DFT results

We ran r2SCAN+rVV10 on the reaction Ga(CH3)3(g) → Ga(CH3)2* + CH3* (dissociative adsorption; Ga(CH3)2 goes to the N atom and CH3 to the Ga atom) at two bonded surface atoms (bare Ga and bare N) on In0.25Ga0.75N(10-10) clean surface (periodic surface cell, 1.39 nm²) (remark: one random arrangement of the alloy; the saddle may be that of another motion) and found that its transition-state interatomic distance of the Ga–N bond made in the reaction is 2.04 Å, its transition-state interatomic distance of the C–Ga bond made in the reaction is 2.71 Å, its TS bond length of the Ga–C bond that is cleaved is 2.03 Å and its lower bound on the imaginary vibrational wavenumber of the transition state is 40 1/cm.